First-principles data

cation-deficient wurtzite Al0.75Sc0.25N with 2.08% of cation sites vacant to compensate Si on 6.25% of cation sites ((0001) thin film, in-plane biaxial strain -2%, one Al32Sc12Si3N48 quasirandom supercell, homogeneous ferroelectric switching along the path through the planar h-BN-like configuration) was studied in r²SCAN+rVV10 (remark: not checked against measurements), where its ferroelectric switching barrier equals 419.2 meV per formula unit, its relative energy of the reversed state (initial state = 0, dopants not redistributed) equals -1.8 meV per formula unit and its spontaneous polarization P_s (half the switched charge along c) equals 127.4 μC cm⁻².
wurtzite AlN with Mg on 25% of the cation sites and V on 12.5% of the cation sites (stress-free, one quasi-random Al30Mg12V6N48 cell, uniform polarization reversal through the layered hexagonal structure) was studied in r²SCAN (remark: not checked against measurements), where its ferroelectric switching barrier equals 88.0 meV per formula unit, its relative energy of the reversed state (initial state = 0, dopants not redistributed) equals -1.1 meV per formula unit and its spontaneous polarization P_s (half the switched charge along c) equals 127.8 μC cm⁻².
wurtzite-type AlN with boron substituted on 4.17% and yttrium on 4.17% of the cation sites (σ = 0, Al44B2Y2N48 SQS (one configuration), homogeneous P reversal, wurtzite → h-BN-like → inverted wurtzite) was studied in GGA-PBEsol (remark: not checked against measurements), where its ferroelectric switching barrier equals 225.9 meV per formula unit and its relative energy of the reversed state (initial state = 0, dopants not redistributed) equals -4.4 meV per formula unit.
Within r²SCAN+rVV10, wurtzite-type AlN with magnesium substituted on 8.33% and tin on 8.33% of the cation sites (σ = 0, Al40Mg4Sn4N48 SQS (one configuration), homogeneous P reversal, wurtzite → h-BN-like → inverted wurtzite) (remark: not checked against measurements) is found to have a ferroelectric switching barrier of 216.4 meV per formula unit, a relative energy of the reversed state (initial state = 0, dopants not redistributed) of 1.5 meV per formula unit and a spontaneous polarization P_s (half the switched charge along c) of 129.9 μC cm⁻².
wurtzite ZnS doped with 16.7% Ca on the cation sites (σ = 0, Zn40Ca8S48 SQS (one configuration), homogeneous P reversal, wurtzite → h-BN-like → inverted wurtzite) was studied in GGA-PBEsol (remark: not checked against measurements), where its ferroelectric switching barrier equals 230.0 meV per formula unit, its relative energy of the reversed state (initial state = 0, dopants not redistributed) equals 1.0 meV per formula unit and its spontaneous polarization P_s (half the switched charge along c) equals 57.6 μC cm⁻².
Within LDA, wurtzite-type Al0.75Sc0.25N containing 8.33 at.% substitutional arsenic on an anion basis (0 GPa, one Al36Sc12N44As4 quasirandom supercell, lowest of the unconstrained ferroelectric switching paths found, 48 formula units) (remark: not checked against measurements) is found to have a ferroelectric switching barrier of 74.1 meV per formula unit.
Within LDA, polar orthorhombic HfO2 (space group 29) with cation-site La at 6.25% and compensating O vacancies on 1.56% of the O sublattice (uniform switching through the tetragonal structure, (111) film, ε_biax = -2%, one quasirandom Hf30La2O63 cell) (remark: not checked against measurements) is found to have a ferroelectric switching barrier of 65.2 meV per formula unit, a relative energy of the reversed state (initial state = 0, dopants not redistributed) of 50.5 meV per formula unit and a spontaneous polarization P_s (half the switched charge along c) of 51.1 μC cm⁻².
Within GGA-PBEsol, wurtzite ZnO doped with 25% Be on the cation sites ((0001) film, +1% biaxial strain, one Zn36Be12O48 SQS, lowest-barrier unconstrained switching path found, 48 f.u.) (remark: not checked against measurements) is found to have a ferroelectric switching barrier of 52.3 meV per formula unit.
Within r²SCAN+rVV10, wurtzite-type AlN with strontium substituted on 8.33% and titanium on 8.33% of the cation sites (σ = 0, Al40Sr4Ti4N48 SQS (one configuration), homogeneous P reversal, wurtzite → h-BN-like → inverted wurtzite) (remark: not checked against measurements) is found to have a ferroelectric switching barrier of 263.9 meV per formula unit, a relative energy of the reversed state (initial state = 0, dopants not redistributed) of 21.6 meV per formula unit and a spontaneous polarization P_s (half the switched charge along c) of 126.8 μC cm⁻².
Within GGA-PBEsol, wurtzite-type AlN with gallium substituted on 4.17% and gadolinium on 4.17% of the cation sites (σ = 0, Al44Ga2Gd2N48 SQS (one configuration), homogeneous P reversal, wurtzite → h-BN-like → inverted wurtzite) (remark: not checked against measurements) is found to have a ferroelectric switching barrier of 209.4 meV per formula unit and a relative energy of the reversed state (initial state = 0, dopants not redistributed) of 0.9 meV per formula unit.
polar orthorhombic (Pca21) HfO2 with S on 1.56% of the anion sites (stress-free, Hf32O63S cell, uniform polarization reversal with the polar and spacer layers swapping roles) was studied in GGA-PBEsol (remark: not checked against measurements), where its ferroelectric switching barrier equals 82.9 meV per formula unit, its relative energy of the reversed state (initial state = 0, dopants not redistributed) equals 21.1 meV per formula unit and its spontaneous polarization P_s (half the switched charge along c) equals 53.9 μC cm⁻².
polar orthorhombic ZrO2 (space group 29) with cation-site In at 6.25% and compensating O vacancies on 1.56% of the O sublattice ((111) film, 0% biaxial strain, Zr30In2O63 SQS cell, homogeneous polarization switching via Pbcm with O crossing the cation planes) was studied in LDA (remark: not checked against measurements), where its ferroelectric switching barrier equals 152.1 meV per formula unit, its relative energy of the reversed state (initial state = 0, dopants not redistributed) equals 12.0 meV per formula unit and its spontaneous polarization P_s (half the switched charge along c) equals 67.2 μC cm⁻².
Within LDA, wurtzite ZnO doped with 16.7% Mn on the cation sites (0 GPa, one Zn40Mn8O48 quasirandom supercell, lowest of the unconstrained ferroelectric switching paths found, 48 formula units) (remark: not checked against measurements; a structure has almost no gap, so the k-mesh may be too coarse; an electronic state is unsure) is found to have a ferroelectric switching barrier of 63.5 meV per formula unit.
polar orthorhombic (Pca21) HfO2 with Ba on 6.25% of the cation sites and compensating vacancies on 3.12% of the O sites ((001) film at 0% biaxial strain, one quasi-random Hf30Ba2O62 cell, uniform polarization reversal with oxygen crossing the cation planes, through Pbcm) was studied in LDA (remark: not checked against measurements), where its ferroelectric switching barrier equals 139.4 meV per formula unit, its relative energy of the reversed state (initial state = 0, dopants not redistributed) equals 0.0 meV per formula unit and its spontaneous polarization P_s (half the switched charge along c) equals 61.0 μC cm⁻².
wurtzite Al0.75Sc0.25N with Be on 2.08% of the cation sites and O on 2.08% of the anion sites (stress-free, one quasi-random Al35Sc12BeN47O cell, lowest unconstrained path found for polarization reversal in 48 formula units) was studied in HSE06 on r²SCAN+rVV10 geometries (remark: not checked against measurements), where its ferroelectric switching barrier equals 63.5 meV per formula unit.
wurtzite-type AlN with gallium substituted on 4.17% and yttrium on 4.17% of the cation sites (σ = 0, Al44Ga2Y2N48 SQS (one configuration), homogeneous P reversal, wurtzite → h-BN-like → inverted wurtzite) was studied in GGA-PBEsol (remark: not checked against measurements), where its ferroelectric switching barrier equals 201.0 meV per formula unit and its relative energy of the reversed state (initial state = 0, dopants not redistributed) equals 0.8 meV per formula unit.
Within r²SCAN, polar orthorhombic HfO2 (space group 29) with cation-site Er at 6.25% and compensating O vacancies on 1.56% of the O sublattice ((111) film, 0% biaxial strain, Hf30Er2O63 SQS cell, homogeneous polarization switching with polar and spacer layers interchanged) (remark: not checked against measurements) is found to have a ferroelectric switching barrier of 65.2 meV per formula unit, a relative energy of the reversed state (initial state = 0, dopants not redistributed) of 14.7 meV per formula unit and a spontaneous polarization P_s (half the switched charge along c) of 47.4 μC cm⁻².
wurtzite GaN with In on 8.33% of the cation sites ((0001) film at -3% biaxial strain, one quasi-random Ga44In4N48 cell, uniform polarization reversal through the layered hexagonal structure) was studied in LDA (remark: not checked against measurements), where its ferroelectric switching barrier equals 686.9 meV per formula unit, its relative energy of the reversed state (initial state = 0, dopants not redistributed) equals 0.0 meV per formula unit and its spontaneous polarization P_s (half the switched charge along c) equals 147.3 μC cm⁻².
polar orthorhombic (Pca21) HfO2 with Y on 12.5% of the cation sites and compensating vacancies on 3.12% of the O sites ((001) film at -2% biaxial strain, one quasi-random Hf28Y4O62 cell, uniform polarization reversal with oxygen crossing the cation planes, through Pbcm) was studied in HSE06 on r²SCAN+rVV10 geometries (remark: not checked against measurements), where its ferroelectric switching barrier equals 213.2 meV per formula unit.
HfO2 (polar orthorhombic, No. 29) doped with Al and Nb on 6.25% and 6.25% of the cation sites respectively ((001) film, 0% biaxial strain, one Hf28Al2Nb2O64 SQS, lowest-barrier unconstrained switching path found, 32 f.u.) was studied in LDA (remark: not checked against measurements), where its ferroelectric switching barrier equals 45.0 meV per formula unit.
Within LDA, wurtzite Al0.67Sc0.33N with P on 4.17% of the anion sites (stress-free, one quasi-random Al32Sc16P2N46 cell, lowest unconstrained path found for polarization reversal in 48 formula units) (remark: not checked against measurements) is found to have a ferroelectric switching barrier of 66.3 meV per formula unit.
cation-deficient wurtzite Al0.75Sc0.25N with 2.08% of cation sites vacant to compensate Zr on 6.25% of cation sites ((0001) thin film, in-plane biaxial strain -3%, one Al32Sc12Zr3N48 quasirandom supercell, homogeneous ferroelectric switching along the path through the planar h-BN-like configuration) was studied in LDA (remark: not checked against measurements), where its ferroelectric switching barrier equals 347.6 meV per formula unit, its relative energy of the reversed state (initial state = 0, dopants not redistributed) equals 9.0 meV per formula unit and its spontaneous polarization P_s (half the switched charge along c) equals 121.2 μC cm⁻².
Within HSE06 on r²SCAN+rVV10 geometries, polar orthorhombic Hf0.5Zr0.5O2 (space group 29) with cation-site Ba at 3.12% and compensating O vacancies on 1.56% of the O sublattice ((111) film, +1% biaxial strain, one Zr16Hf15BaO63 SQS, lowest-barrier unconstrained switching path found, 32 f.u.) (remark: not checked against measurements; the saddle is unconfirmed) is found to have a ferroelectric switching barrier of 40.1 meV per formula unit.
polar orthorhombic Hf0.5Zr0.5O2 (space group 29) with cation-site Sc at 12.5% and compensating O vacancies on 3.12% of the O sublattice (uniform switching through the tetragonal structure, (001) film, ε_biax = +2%, one quasirandom Hf14Zr14Sc4O62 cell) was studied in r²SCAN (remark: not checked against measurements; the tetragonal structure is distorted), where its ferroelectric switching barrier equals 22.5 meV per formula unit, its relative energy of the reversed state (initial state = 0, dopants not redistributed) equals 5.5 meV per formula unit and its spontaneous polarization P_s (half the switched charge along c) equals 33.5 μC cm⁻².
HfO2 (polar orthorhombic, No. 29) doped with Sr and Ta on 3.12% and 6.25% of the cation sites respectively (zero stress, single Hf29Ta2SrO64 SQS, homogeneous polarization switching via Pbcm, O ions crossing the cation planes) was studied in LDA (remark: not checked against measurements), where its ferroelectric switching barrier equals 154.8 meV per formula unit, its relative energy of the reversed state (initial state = 0, dopants not redistributed) equals 0.0 meV per formula unit and its spontaneous polarization P_s (half the switched charge along c) equals 67.2 μC cm⁻².
Within LDA, polar orthorhombic HfO2 (space group 29) with cation-site Y at 6.25% and compensating O vacancies on 1.56% of the O sublattice ((111) film, -2% biaxial strain, one Hf30Y2O63 SQS, lowest-barrier unconstrained switching path found, 32 f.u.) (remark: not checked against measurements) is found to have a ferroelectric switching barrier of 35.6 meV per formula unit.
polar orthorhombic HfO2 (space group 29) with cation-site Sc at 6.25% and compensating O vacancies on 1.56% of the O sublattice ((111) film, +3% biaxial strain, Hf30Sc2O63 SQS cell, homogeneous polarization switching via Pbcm with O crossing the cation planes) was studied in r²SCAN+rVV10 (remark: not checked against measurements), where its ferroelectric switching barrier equals 183.6 meV per formula unit, its relative energy of the reversed state (initial state = 0, dopants not redistributed) equals -5.4 meV per formula unit, its spontaneous polarization P_s (half the switched charge along c) equals 74.0 μC cm⁻² and its spontaneous polarization P_s perpendicular to the film plane equals 41.5 μC cm⁻².
Within r²SCAN+rVV10, wurtzite-type AlN with zinc substituted on 16.7% and hafnium on 16.7% of the cation sites ((0001) thin film, in-plane biaxial strain +2%, one Al32Zn8Hf8N48 quasirandom supercell, homogeneous ferroelectric switching along the path through the planar h-BN-like configuration) (remark: not checked against measurements) is found to have a ferroelectric switching barrier of 199.3 meV per formula unit, a relative energy of the reversed state (initial state = 0, dopants not redistributed) of -7.4 meV per formula unit and a spontaneous polarization P_s (half the switched charge along c) of 108.8 μC cm⁻².
HfO2 (polar orthorhombic, No. 29) doped with Y and Nb on 6.25% and 6.25% of the cation sites respectively ((001) film, -2% biaxial strain, Hf28Y2Nb2O64 SQS cell, homogeneous polarization switching via Pbcm with O crossing the cation planes) was studied in r²SCAN+rVV10 (remark: not checked against measurements), where its ferroelectric switching barrier equals 138.1 meV per formula unit, its relative energy of the reversed state (initial state = 0, dopants not redistributed) equals 0.8 meV per formula unit and its spontaneous polarization P_s (half the switched charge along c) equals 66.3 μC cm⁻².
polar orthorhombic ZrO2 (space group 29) with cation-site Be at 3.12% and compensating O vacancies on 1.56% of the O sublattice ((001) film, 0% biaxial strain, Zr31BeO63 SQS cell, homogeneous polarization switching via Pbcm with O crossing the cation planes) was studied in LDA (remark: not checked against measurements), where its ferroelectric switching barrier equals 134.1 meV per formula unit, its relative energy of the reversed state (initial state = 0, dopants not redistributed) equals 11.3 meV per formula unit and its spontaneous polarization P_s (half the switched charge along c) equals 71.2 μC cm⁻².
Within r²SCAN+rVV10, Hf0.5Zr0.5O2 (polar orthorhombic, No. 29) doped with Sr and Ta on 6.25% and 12.5% of the cation sites respectively (fully relaxed at zero stress, one Hf13Zr13Ta4Sr2O64 special quasirandom structure, uniform switching path that exchanges the polar and spacer layers) (remark: not checked against measurements; another path to the same state is lower) is found to have a ferroelectric switching barrier of 61.2 meV per formula unit.
Within HSE06 on r²SCAN+rVV10 geometries, wurtzite Al0.67Sc0.33N with Si on 2.08% of the cation sites and C on 2.08% of the anion sites (stress-free, one quasi-random Al31Sc16SiCN47 cell, lowest unconstrained path found for polarization reversal in 48 formula units) (remark: not checked against measurements) is found to have a ferroelectric switching barrier of 54.5 meV per formula unit.